Simulation summary

Ir(cyclo[CCH2CH2CHCHCH2CH2CH])(acac) adsorbed on Ir(111) (acac: acetylacetonate) was studied in rev-vdW-DF2, where its shortest Ir-Ir bond length at the adsorbate/surface interface equals 2.57 angstrom, its shortest C-Ir distance (adsorbate C, surface Ir) equals 2.10 angstrom, its max. C-C bond length (adsorbate) equals 1.56 angstrom, its longest Ir-O bond length in the adsorbate equals 2.32 angstrom, its internal C-O bond length of the adsorbate equals 1.26 angstrom and its longest Ir-C bond length in the adsorbate equals 2.18 angstrom. Within r2SCAN+rVV10, the reaction F* + SiMe3(NMe2) → NMe2* + SiMe3F (SiMe3(NMe2) = (dimethylamino)trimethylsilane) on F-terminated amorphous HfO₂ (6.7 F nm⁻²) (simulation cell cross-section 1.19 nm²) (remark: not checked against measurements; one patch of a glass that a learned potential made; the slab has a lower form) is found to have a ΔE_rxn (separated reactants → adsorbed products) of -0.48 eV, a reaction energy to the fully separated products, referenced to the separated reactants of -0.03 eV and a desorption energy of the gaseous by-product of 0.46 eV. Within HSE06 on r2SCAN geometries, a Zn atom (neighbours O at 1.89, 2.03 and 2.24 Å; nearest metal Zn at 2.93 Å; 1.79 Å from the defect) with the most spin in its sphere at an O vacancy (charge +1; the missing O was bonded to 3 In and 1 Zn; nearest metals Zn at 1.8 Å, In at 2.2 Å, In at 2.3 Å, In at 2.5 Å and In at 3.6 Å) in amorphous In-Ga-Zn oxide (In:Ga:Zn = 5:1:3) (remark: a learned potential made the glass; it may ionize in a larger cell; this form is never the stable one in HSE06) is found to have a l = 0 component of the spin population in the atom's PAW augmentation sphere of 0.088 electrons, an atomic p spin population (PAW sphere) of 0.050 electrons and an atomic d spin population ρd within the PAW radius of -0.001 electrons. Within LAK on r2SCAN geometries, a Ga atom (bonded to 4 O; 2.95 Å from the defect) at an O vacancy holding one H (charge +1; as H on metal; the missing O was bonded to 3 Ga; nearest metals Ga at 1.8 Å, Ga at 2.3 Å, Ga at 2.8 Å, Ga at 3.0 Å and Ga at 3.1 Å) in amorphous phase of In-Ga-Zn-O with 1:4:1 cation stoichiometry (remark: such values missed their lab check; a learned potential made the glass) is found to have a gallium-71 quadrupolar coupling C_Q of 23.4 MHz. the reaction Al(CH3CH(CH2)CH3)2(hfac)* → Al(CH3CH(CH2)CH3)2* + hfac* on Al-terminated θ-CuAl2(001) (hfac: hexafluoroacetylacetonate) was studied in rev-vdW-DF2 (remark: this method puts whole depositions too far uphill; the surface itself rearranges), where its ΔE_rxn (species adsorbed separately) equals 0.18 eV. amorphous indium zinc oxide (In:Zn = 1:5 in atomic ratio) with interstitial oxygen (site that at defect charge 0 hosts a peroxo group, with three O–Zn bonds of 1.99, 2.01 and 2.30 Å from one O and two of 1.96 and 2.05 Å from the other) was studied in HSE06 (relaxed in HSE06) (remark: a learned potential made the glass; not checked against measurements, and a related check on crystals missed; one site in one model), where its U_eff equals -0.84 eV. Within LAK on r2SCAN geometries, an O atom (bonded to 2 Ga and 2 Zn; 2.34 Å from the defect) at an O vacancy (charge 0; the missing O was bonded to 1 Ga and 2 Zn; nearest metals Ga at 1.4 Å, Zn at 1.8 Å, Zn at 1.9 Å, Ga at 2.9 Å and Ga at 3.0 Å) in a-InGaZnO₄ (cooling rate 3 K/ps) (remark: such values missed their lab check; a learned potential made the glass; the sign means little, as η is near 1) is found to have a ¹⁷O quadrupolar coupling constant C_Q of 3.06 MHz. the gas-phase dissociative ionization e⁻ + AlMe(OMe) → Al(OMe)⁺ + CH3 + 2 e⁻ was studied in PBE0-D3(BJ)//ωB97X-D3(BJ) (remark: not checked against measurements), where its thermodynamic threshold (T = 0 K) equals 10.14 eV. the aqueous conversion of [Pb(C3H4N2)(H2O)3]²⁺ (distorted seesaw, singlet, ligand bound by 1 ring N, protonated at ring N) to [Pb(C3H4N2)(H2O)5]²⁺ (pentagonal pyramidal, singlet, ligand bound by 1 ring N, protonated at ring N) (balanced by liquid water; ligand, in any protonation state: imidazole) was studied in r2SCAN-D4/SMD//B3LYP-D4 with no outer waters (remark: not checked against measurements), where its ΔG°(25 °C) equals 10.2 kJ/mol. gaseous TeMe(NCO) (name: (isocyanato)(methyl)tellurium) was studied in ωB97M-V without VV10//ωB97X-D3(BJ), where its dipole moment equals 3.53 D. Tricarbonyl(1,3-cyclohexadiene)ruthenium adsorbed on a full inhibitor layer of acetylacetone (enol) (bound by Hacac → C5H7O2* + ½ H2; 2.5 per nm²), less one molecule per cell, on clean Ru(0001) surface (simulation cell cross-section 1.57 nm²) was studied in rev-vdW-DF2//r2SCAN+rVV10 (remark: not checked against measurements), where its adsorption energy for molecular (undissociated) adsorption, negative if favourable equals -2.61 eV. An O atom (bonded to 1 In and 2 Ga; 3.09 Å from the defect) at interstitial H (charge -1; as a hydroxyl; nearest metals Ga at 2.5 Å, Ga at 2.5 Å, Ga at 2.7 Å, Ga at 3.0 Å and Ga at 3.1 Å) in amorphous indium gallium oxide with an atomic In:Ga ratio of 1:5 was studied in HSE06 on r2SCAN geometries (remark: such values missed their lab check; a learned potential made the glass; metals trap two of the electrons, and in HSE06 such forms are almost never as stable as charge +1; includes a lasting rearrangement of the glass), where its ¹⁷O quadrupolar coupling constant C_Q equals 5.04 MHz. Within LC-ωPBE-D3(BJ)/SMD//B3LYP-D4, the aqueous cleavage of the Si-B bond of SiH2(OH)-BH3⁻ (a cluster model of boron-doped silicon) by HF2⁻ (3 further explicit waters, etchant at 1 mol/L, direct path with no adduct) (remark: this method missed its lab check; continuum solvation is poor at so high a charge) is found to have a Gibbs free energy of association of the separated reactants into the reactant complex at 25 °C of 28.7 kJ/mol, a ΔG(TS1) vs. separated reactants (H transfer, 25 °C) of 113.7 kJ/mol, a Gibbs free energy of the intermediate (bond intact) relative to the separated reactants at 25 °C of 56.1 kJ/mol, a Gibbs energy of the second transition state relative to the separated reactants (Si-F forms and Si-B breaks, 25 °C) of 62.5 kJ/mol and a Gibbs free energy of the product complex relative to the separated reactants at 25 °C of -77.7 kJ/mol. The recoil ejection of Al from the surface of bare α-Al2O3(0001) (single recoil event of 25.2 eV, Al knocked outward at 0° to the surface normal, starting 1.01 Å below the highest atom, 6 Al-O bonds to the substrate, 1.37 nm² supercell at 0 K) was studied in r2SCAN molecular dynamics, where its upward displacement of the Al atom at 89.08 fs equals 6.51 angstrom. the surface reaction CCCCC_ads → CCC_ads + C2_ads at the Al/Ir-terminated (110) surface of IrAl was studied in RPBE//rev-vdW-DF2 (remark: not checked against measurements), where its ΔE_rxn (species adsorbed separately) equals -0.07 eV. TiI adsorbed on N/Ti-terminated TiN(100) was studied in rev-vdW-DF2, where its shortest Ti-N distance (adsorbate Ti, surface N) equals 1.87 angstrom, its shortest Ti-Ti bond length at the adsorbate/surface interface equals 2.91 angstrom, its shortest I-Ti distance (adsorbate I, surface Ti) equals 3.13 angstrom and its internal Ti-I bond length of the adsorbate equals 2.69 angstrom. Within PBEsol, random substitution of silicon by boron in NiSi (nickel monosilicide) in Pnma, orthorhombic (12.0 defects per 100 lattice sites, i.e. 24% of the Si sublattice) (remark: a cell changed shape, which a film might not allow) is found to have a mass density of 6.27 g/cm^3 and a volume change relative to the perfect crystal with the same number of lattice sites (uncertainty at least 0.5 percentage points) of -7.5 %. Within ωB97M-V//r2SCAN+rVV10, the reaction Al(py)* + pyridine(g) → Al(py)2* (py = pyridine) at a top Al atom (originally bonded to 4 F and 2 O) on AlOF in the amorphous phase (surface: rebuilt, cell area: 1.39 nm²) (remark: not checked against measurements; a state may be metastable; crowded by its periodic images; one site of one small amorphous model) is found to have a reaction energy of the ligand's uptake of 0.74 eV. Within PBEsol, wurtzite GaN containing 16.7 at.% lanthanum relative to total cations ((0001) film, εxx = εyy = 0%, single SQS cell (Ga₄₀La₈N₄₈), single ferroelectric domain) (remark: not checked against measurements) is found to have a stiffness matrix element C11 of 248 GPa, a stiffness matrix element C12 of 121 GPa, a stiffness matrix element C13 of 100 GPa, a stiffness matrix element C33 of 269 GPa and a stiffness matrix element C44 of 62 GPa. the gas-phase dissociation Te(NMe2) → Te + NMe2 was studied in B2GP-PLYP-D3(BJ)//ωB97X-D3(BJ) (remark: not checked against measurements), where its BDE at 0 K equals 1.91 eV. The reaction Ge-H* + SiH3Me → Ge-SiH2Me* + H2 (SiH3Me = methylsilane) on Si₀.₅Ge₀.₅(100)-(2×1) with the dangling bond of each dimer atom saturated by one H (1.22 nm² supercell, gas pressure 10 Pa) was studied in transition-state theory on rev-vdW-DF2//r2SCAN+rVV10 (remark: this method missed its lab check on sticking probabilities; one random arrangement of the alloy), where its log10 of the rate constant from the adsorbed state in s⁻¹ at 250 °C equals -4.2. Within RPBE//rev-vdW-DF2, the dissociation of star-shaped C4* into CCC* and C* on Mo(321) (star-C4: three bare carbon atoms around a fourth) (remark: not checked against measurements) is found to have a ΔE_rxn (species adsorbed separately) of -1.26 eV. Within HSE06 on r2SCAN+rVV10 geometries, c-CeO₂(100) (fluorite, Fm-3m, free-standing slab, 6 cation layers) (double-sided H₂O adsorption, 2 per side per 29 Å² cell) (remark: this method missed its lab check; sensitive to the arrangement of H; the k-mesh can miss a band edge) is found to have an ionization energy from the bulk VBM averaged over both surfaces of 7.00 eV. a pair of neutral Xe and Os atoms in vacuum (zero of energy at infinitely separated atoms, lowest electronic state obtained) was studied in scalar-relativistic r2SCAN (remark: not checked against measurements), where its V(r = 0.4 Å) equals 8710.2 eV, its V(r = 0.45 Å) equals 6048.1 eV, its V(r = 0.5 Å) equals 4351.2 eV, its V(r = 0.6 Å) equals 2419.0 eV, its V(r = 0.7 Å) equals 1397.2 eV and its V(r = 0.8 Å) equals 830.9 eV. Within HISS, a B substitutional on Si (BSi) in 4H-silicon carbide (Si(h) site, total magnetization 1 μ_B (q = 0) and 0 μ_B (q = -1)) (remark: the carrier changes its orbital on the way; from an extrapolated curve; such barriers missed their lab check, and real ones can be far lower) is found to have a ΔEb for hole capture, q = -1 (classical, from potential energy curves along the configuration coordinate) of 0.05 eV. The reaction [C2H3O2]* + Hf(MeCp)2Me(OMe) → Me* + [C2H3O2]Hf(MeCp)2(OMe)* (Hf(MeCp)2Me(OMe) = methoxo(methyl)bis(methylcyclopentadienyl)hafnium) at a full inhibitor layer of acetic acid (bound by AcOH → C2H3O2* + ½ H2; 7.4 per nm²), less one molecule per cell, on clean W(110) surface (1.48 nm² supercell, gas pressure 10 Pa) was studied in transition-state theory on rev-vdW-DF2//r2SCAN+rVV10 (remark: not checked against measurements; from a constrained structure, not a true saddle; the final products' energy is unknown; with estimated vibrations), where its log10 of the net rate per site in s⁻¹ at 150 °C, ignoring competing reactions equals -57.5, its log10 of the net rate per site in s⁻¹ at 250 °C, ignoring competing reactions equals -47.5 and its log10 of the net rate per site in s⁻¹ at 350 °C, ignoring competing reactions equals -40.7. An H atom (neighbours Zn at 1.61 Å (which has 3 O), Ga at 1.73 Å (4 O); nearest O at 2.61 and 2.68 Å) at an O vacancy holding one H (charge -1; as H on metal; the missing O was bonded to 1 In, 1 Ga and 2 Zn; nearest metals Zn at 2.1 Å, In at 2.3 Å, Zn at 2.3 Å, Ga at 2.5 Å and Ga at 3.4 Å) in amorphous In-Ga-Zn oxide (In:Ga:Zn = 1:1:2) was studied in r2SCAN (remark: such values missed their lab check, which had only other elements; a learned potential made the glass; metals trap two of the electrons, and in HSE06 such forms are almost never as stable as charge +1; includes a lasting rearrangement of the glass), where its electric quadrupole coupling constant C_Q of the ²H nucleus equals 0.080 MHz and its quadrupolar asymmetry equals 0.27. the gas-phase conversion of Nb(CH₃)₃Cl₂ to Nb(CH₃)₂Cl₃ via protonolysis by HCl with release of CH₄ was studied in ωB97M-V//ωB97X-D3(BJ) (remark: this method missed its lab check on transition metals' reaction enthalpies), where its enthalpy change of the reaction at 298 K equals -148.2 kJ/mol, its ΔG_rxn (100 °C, 1 bar) equals -145.4 kJ/mol, its ΔG_rxn (200 °C, 1 bar) equals -145.0 kJ/mol, its ΔG_rxn (300 °C, 1 bar) equals -144.6 kJ/mol and its ΔG_rxn (400 °C, 1 bar) equals -144.0 kJ/mol. An O atom (bonded to 2 In and 1 Ga; 3.38 Å from the defect) at interstitial H (charge -1; as a hydroxyl; nearest metals Ga at 2.5 Å, Ga at 2.6 Å, Ga at 2.9 Å, Ga at 3.0 Å and Zn at 3.2 Å) in amorphous phase of In-Ga-Zn-O with 1:2:1 cation stoichiometry was studied in r2SCAN (remark: not checked against measurements; a learned potential made the glass; metals trap two of the electrons, and in HSE06 such forms are almost never as stable as charge +1; without the cell's charged background, about 0.2 eV higher per unit of positive charge; with the core hole its sign may differ), where its O 1s XPS binding energy shift (initial-state approximation) referenced to the mean of all O sites in the defect-free film equals -0.46 eV and its initial-state chemical shift of the O 1s XPS binding energy from the same atom's defect-free value equals -0.08 eV. Within scalar-relativistic Hartree-Fock, a pair of neutral Ni and I atoms in vacuum (vs. Ecm, classical scattering on the repulsive part of V(r), lowest state found) (remark: not checked against measurements) is found to have a cross section for momentum transfer at an energy of 100 eV of 4.44 Å², a cross section for momentum transfer at an energy of 300 eV of 2.82 Å², a cross section for momentum transfer at an energy of 1000 eV of 1.55 Å² and a cross section for momentum transfer at an energy of 3000 eV of 0.819 Å². The reaction AsH3(g) → AsH2* + H* (dissociative adsorption) at the two atoms of one dimer (bare As and bare As) on adsorbate-free InAs(001)-β2(2×4) (first-layer dimer, supercell area 2.96 nm²) was studied in RPBE//r2SCAN+rVV10 (remark: not checked against measurements), where its E_ads of the unreacted molecule (negative = bound) equals 0.00 eV and its product energy referenced to the separated reactants equals 0.56 eV. Within r2SCAN, In on Sc's site in cubic Sc2O3 in Ia-3 (on the 8a site with 6 O neighbours at a mean 2.12 Å) is found to have a QTAIM charge of the In atom with the defect in the 0 charge state of 1.98 e and a QTAIM charge of the In atom with the defect in the -2 charge state of 0.84 e.